Task: estimate the vdW-DF-cx result for the Nb-Ir-Pt compound Nb6IrPt [Pm-3, #200].
Answer: average volume per atom 16.9 Å³/atom

Q: What does HSE06 give for the sodium manganese tin telluride Na2MnSnTe4 [P-4, #81] (remark: doubtful: it relaxed to a cell whose proportions differ from the given one's by over 8%)?
A: The average volume per atom is 37.5 Å³/atom.